First-principles data

compound & space group & system & method & mean density of states in a window of roughly ±0.4 eV centred on EF [states/eV per atom] \\
\hline
In₃Cu₂Co₂Sb₃ & P3m1 & Ga-for-Co substitution (Ga_Co) (next to 1 Cu, 1 In and 6 Sb), 1-in-6 replacement & HSE & 0.338 \\
Sr3ZnN & Pm-3m & neutral N vacancy, 35-atom cell & GGA-PBEsol & 0.795 \\